Computed values

Formula, Symmetry, Functional, Result
krausite (KFe(SO4)2·H2O), -, r2SCAN+U, average iron spin moment with its induced spin polarisation included 5 μB
Ca2Co2Sn2C, "C2/m, no. 12", r²SCAN, modulus of the cobalt nuclear quadrupole coupling e²Qq/h 38.9 MHz; highest-frequency Co NQR line 8.26 MHz; electric field gradient Vzz at Sn -13.3 ×10²¹ V/m²; Sn quadrupolar asymmetry parameter ηQ 0.99; electric field gradient Vzz at C -3.92 ×10²¹ V/m²; C quadrupolar asymmetry parameter ηQ 0.23